Computed values

| crystal | space group | theory | remark | energy of mixing from BaSnO3 and BaSnS3 in the Pm-3m structure [meV/atom] |
|---|---|---|---|---|
| tetragonal Ba2Sn2S5O | I4/mmm, #139 | HSE06 | doubtful: it includes the strain energy of another functional's geometry | 40.36 |
| BaSnSO2 | P4/mmm | SevenNet-l3i5 (machine-learned potential) | doubtful: the cell and its end members may not have kept one structure | 189.2 |